DFT results

formula, symmetry, case, theory, remark, result, measured
ScYCa4Se6, C2/m, -, DFT-HSE06, -, "near-Fermi-level density of states (DOS, window half-width ≈ 0.4 eV) 0.306 states/eV per atom; highest Γ-point phonon frequency of the simulation cell 229.4 cm⁻¹; mixing energy relative to Ca2ScSe3 and Ca2YSe3 in the Immm structure 1.048 meV/atom", -
CoPt2W, Cmmm, -, DFT-r2SCAN, -, computed band-gap energy 0.0 eV, -
CuRhTe4, P2/m, -, DFT-HSE06, -, bulk modulus 37 GPa, -
Ga3BP4, R3m, +2% uniaxial strain along [0001], rVV10, -, volume per atom 19 Å3/atom, -
BaVNiP2, I-4m2, -, DFT-HSE06, doubtful: it includes the strain energy of another functional's geometry, heat of formation -1.0 eV per atom, -
SnGe, P-3m1, -, GFN1-xTB (tight binding), -, volume per atom 29 Å3/atom, -
Mg2Cd3SeTe4, I-4m2, -, r2SCAN+rVV10, -, electron band mass 0.13 m_0, -
CrLi2OBr5, Cm, -, DFT-r2SCAN, -, volume per atom 27 Å3/atom, -
Cu4BaAs2, Cmmm, at 15 gigapascals, DFT-r2SCAN, -, lowest zone-centre optic mode frequency (negative when imaginary) 50.33 cm⁻¹, -
In5P3Sb2, I-4m2, -, DFT-HSE06, -, computed band-gap energy 0.5 eV, -
Al2Ga3N2As3, I-4m2, -, DFT-PBEsol, -, heat of formation -0.3 eV per atom, -
CoCuP, F-43m, -, DFT-PBEsol, -, lowest zone-centre optic mode frequency (negative when imaginary) 225.9 cm⁻¹, -
Ni2NbTa, P4/mmm, -, DFT (LDA), -, heat of formation -0.2 eV per atom, -
In6P3As2Sb, Pmm2, -, DFT-PBEsol, -, lowest zone-centre optic mode frequency (negative when imaginary) 33.53 cm⁻¹; orientation-averaged phonon thermal conductivity at 300 K 12.25 W/mK; direction-averaged lattice contribution to the thermal conductivity at 300 K with every element isotopically pure 12.28 W/mK, -
ZnSiO3, P-1, -, DFT-HSE06, -, heat of formation -2.2 eV per atom, "ZnSiO3 (phase not stated): formation enthalpy = -294.6 kcal/mol, or -2.555 eV/atom (298 K)"
GaY2Sc3N6, P3m1, using the Sc3In2GaN6 cell parameters, DFT-r2SCAN, -, computed minimum direct band gap 2.829 eV, -